Calculated properties

ordered ZnS0.25Se0.75 in Cm by HSE06 => calculated band-gap energy 2.9 eV
GaAlN2 in Cm, -1% biaxial strain in the (100) plane by PBEsol => maximum first-shell bond length around nitrogen 1.955 Å, relative change in the (100) interplanar spacing 0.754 %
La2Ag3Cu3Al4 in Amm2, +0.8% uniaxial strain along [010] by r²SCAN => a 8.646 Å, cell length b 5.461 Å, unit-cell edge length c 9.458 Å, density 6.693 g/cm^3, avg. NN distance rNN 2.705 Å, smallest first-neighbour distance of silver 2.660 Å
ordered Ca0.5Sr0.5O2 in I422 by PBEsol => volume per atom 12 Å^3/atom